orthorhombic TmLuOs in Pnma, No. 62 by DFT-r2SCAN (remark: 4f moments left out) → net spin moment 0.00 μB per atom
tetragonal Ba₈Sr₇MgTi₁₆O₄₈ in I4/mmm, No. 139 by r²SCANh → net spin moment 0.00 μB per atom
Ti3P-type Ta₃Ge by DFT-r2SCAN → net spin moment 0.00 μB per atom
rhombohedral Sr₂₄Ca₇SnO₃₂ in R3m, No. 160 by PBE0 → net spin moment 0.00 μB per atom
tetragonal CsCl₂F in P4/mmm, No. 123 by r²SCAN+rVV10 → net spin moment 0.00 μB per atom
triclinic CaZnSi₃O₈ in P-1, No. 2 by DFT-HSE06 → net spin moment 0.00 μB per atom
monoclinic Bi₂AsS₂ in C2/m, No. 12 by r²SCAN+rVV10 → net spin moment 0.00 μB per atom
orthorhombic Sc₂Hf₃Ge₄ in Pnma, No. 62 by r²SCAN+rVV10 (remark: the magnetic order is undecided) → net spin moment 0.09 μB per atom
AgCdInS3 in C222 by r²SCAN+rVV10 → net spin moment 0.00 μB per atom
orthorhombic YbCl₂ in Pbca, No. 61 by DFT-r2SCAN → net spin moment 0.00 μB per atom
thortveitite-type Ca₂As₂O₇ by DFT-HSE06 → net spin moment 0.00 μB per atom
monoclinic PbSnO₄ in P2/c, No. 13 by DFT-r2SCAN → net spin moment 0.00 μB per atom
Ba4GeAs4 in P-43n by r²SCAN+rVV10 → net spin moment 0.00 μB per atom
tetragonal La₂MoO₅ in P4/m, No. 83 by DFT-r2SCAN → net spin moment 0.00 μB per atom
tetragonal BiOS in I4/mmm, No. 139 by rev-vdW-DF2 → net spin moment 0.00 μB per atom
orthorhombic LaRuGa₂ in Cmcm, No. 63 by DFT-r2SCAN → net spin moment 0.00 μB per atom
Mn15Ni16Ag in Fm-3m by DFT-r2SCAN → net spin moment 2.26 μB per atom
monoclinic Y₂PtGa₃ in Cm, No. 8 by DFT-r2SCAN → net spin moment 0.00 μB per atom
Cs16Ag8Sc7SbBr48 in Fm-3m by HSEsol → net spin moment 0.00 μB per atom
tetragonal SrO₂ in I4/mmm, No. 139 by r²SCAN+rVV10 → net spin moment 0.00 μB per atom
rhombohedral LiSbS₂ in R-3, No. 148 by r²SCAN+rVV10 → net spin moment 0.00 μB per atom
rhombohedral Ca₈NiPt₇F₄₈ in R-3, No. 148 by DFT-r2SCAN → net spin moment 0.00 μB per atom
orthorhombic La₁₁ScGa₂₀O₄₈ in F222, No. 22 by DFT-HSE06 → net spin moment 0.00 μB per atom
rhombohedral RbBiO₃ in R-3, No. 148 by DFT-r2SCAN → net spin moment 0.00 μB per atom
monoclinic Ba₃HfSn₁₂O₁₆ in Pm, No. 6 by DFT-r2SCAN → net spin moment 0.00 μB per atom
Ag2InGaO4 in P-3m1 by DFT-HSE06 → net spin moment 0.00 μB per atom
cubic La₃In₅O₁₂ in Ia-3d, No. 230 by DFT-r2SCAN → net spin moment 0.00 μB per atom
monoclinic Ba₇CuRu₁₆O₄₈ in Cm, No. 8 by r²SCAN+U (remark: the magnetic order is undecided) → net spin moment 0.01 μB per atom
hexagonal Y₃NiZn₃Ge₂ in P-62m, No. 189 by DFT-r2SCAN → net spin moment 0.00 μB per atom
rutile IrO₂ by DFT-PBEsol → net spin moment 0.00 μB per atom
tetragonal AgInS₂ in P-4m2, No. 115 by r²SCAN+rVV10 → net spin moment 0.00 μB per atom
hexagonal ReB₃ in P-6m2, No. 187 by DFT-r2SCAN → net spin moment 0.00 μB per atom